Calculated properties

amorphous InGaZnO4, O atom (bonded to 2 In and 2 Zn at 2.02 to 2.16 Å), defect-free, melt-quenched sample 4 by HSE06 on r²SCAN geometries (remark: such values missed their lab check; a learned potential made the glass; the sign means little, as η is near 1) → ¹⁷O QCC (C_Q) 1.87 MHz
amorphous multicomponent oxide with In, Ga and Zn cations in a mole ratio of 1:3:2, O atom (bonded to 2 Ga and 1 Zn at 1.82 to 1.92 Å), defect-free, melt-quenched sample 5 by r2SCAN meta-GGA (remark: such values missed their lab check; a learned potential made the glass) → ¹⁷O QCC (C_Q) 4.66 MHz, asymmetry parameter η of the electric field gradient tensor 0.38
amorphous In-Ga-Zn oxide (In:Ga:Zn = 1:1:2), O atom (bonded to 1 In, 1 Ga and 1 Zn; 2.72 Å from the defect) at an O vacancy holding two H (charge 0; as two H on metals; the missing O was bonded to 1 In, 1 Ga and 2 Zn; nearest metals In at 1.9 Å, Zn at 2.4 Å, Zn at 2.4 Å, Ga at 2.7 Å and Zn at 3.4 Å) by LAK on r²SCAN geometries (remark: such values missed their lab check; a learned potential made the glass; includes a lasting rearrangement of the glass; the sign means little, as η is near 1) → ¹⁷O QCC (C_Q) -3.17 MHz
amorphous multicomponent oxide with In, Ga and Zn cations in a mole ratio of 2:1:1, O atom (bonded to 3 In and 1 Zn; 3.32 Å from the defect) at an O vacancy holding one H (charge +1; as H on metal; the missing O was bonded to 1 Ga and 2 Zn; nearest metals Ga at 1.9 Å, Zn at 2.0 Å, Zn at 2.8 Å, Zn at 3.0 Å and Zn at 3.3 Å) by LAK on r²SCAN geometries (remark: such values missed their lab check; a learned potential made the glass) → ¹⁷O QCC (C_Q) 3.99 MHz
amorphous Ga-Zn oxide (Ga:Zn = 1:2), O atom (bonded to 2 Ga and 1 Zn; 3.39 Å from the defect) at interstitial H (charge -1; as H on metal; nearest metals Zn at 1.6 Å, Zn at 1.8 Å, Zn at 2.8 Å, Zn at 3.2 Å and Ga at 3.3 Å) by r2SCAN meta-GGA (remark: such values missed their lab check; a learned potential made the glass; usually not the lowest form at this charge; includes a lasting rearrangement of the glass) → ¹⁷O QCC (C_Q) 4.49 MHz, asymmetry parameter η of the electric field gradient tensor 0.33
amorphous In-Ga-Zn oxide (In:Ga:Zn = 3:1:2), O atom (bonded to 2 In and 1 Ga; 3.94 Å from the defect) at an O vacancy (charge +2; the missing O was bonded to 3 In and 1 Zn; nearest metals Zn at 1.9 Å, In at 1.9 Å, In at 2.6 Å, In at 2.9 Å and In at 3.0 Å) by LAK on r²SCAN geometries (remark: such values missed their lab check; a learned potential made the glass) → ¹⁷O QCC (C_Q) 5.21 MHz
indium gallium oxide (amorphous, 1 In per 1 Ga), O atom (bonded to 2 In and 1 Ga; 3.00 Å from the defect) at an O vacancy holding one H (charge +1; as H on metal; the missing O was bonded to 2 In and 2 Ga; nearest metals In at 2.2 Å, Ga at 2.4 Å, Ga at 2.4 Å, In at 2.8 Å and Ga at 3.4 Å) by LAK on r²SCAN geometries (remark: such values missed their lab check; a learned potential made the glass) → ¹⁷O QCC (C_Q) 5.58 MHz
amorphous multicomponent oxide with In, Ga and Zn cations in a mole ratio of 4:2:3, O atom (neighbours Zn at 2.02 Å (which has 4 O), Zn at 2.05 Å (4 O), Zn at 2.11 Å (4 O), In at 2.13 Å (5 O); 2.62 Å from the defect) at an O vacancy (charge 0; the missing O was bonded to 2 In, 1 Ga and 1 Zn; nearest metals In at 1.7 Å, Zn at 1.9 Å, In at 2.5 Å, Ga at 2.6 Å and Zn at 3.5 Å) by HSE06 on r²SCAN geometries (remark: such values missed their lab check; a learned potential made the glass; it may ionize in a larger cell) → ¹⁷O QCC (C_Q) 3.34 MHz, asymmetry parameter η of the electric field gradient tensor 0.23